LDA on r2SCAN+rVV10 geometries gives a free-standing Hf₀.₅Zr₀.₅O₂ slab (parent phase: non-polar orthorhombic Pbcn, orientation: (101), cation layers: 3) (orientation given in the axes of a 4.9 × 5.7 × 5.2 Å cell, Hf planes alternating with Zr planes, both faces clean) (remark: not checked against measurements) an energy of the parent bulk crystal relative to the bulk monoclinic (P21/c) phase of 194.4 meV per cation.
r2SCAN+rVV10 predicts that a freestanding ZrO₂ membrane with (001) faces and 6 cation layers, derived from the tetragonal P42/nmc polymorph (Miller indices refer to a 3.6 × 3.6 × 5.2 Å cell, 1 O per 26 Å² cell on each surface replaced by 2 Cl each) (remark: not checked against measurements) has an energy of the parent bulk crystal relative to the bulk monoclinic (P21/c) phase of 60.9 meV per cation.
r2SCAN+rVV10 predicts that a vacuum-separated HfO₂ (111) slab containing 5 cation planes and constructed from the non-centrosymmetric orthorhombic structure (space group Pca2_1) (bulk P along [001], NH₃ surface density of 1 per 45 Å² on each of the two faces) (remark: not checked against measurements) has an energy of the parent bulk crystal relative to the bulk monoclinic (P21/c) phase of 44.8 meV per cation.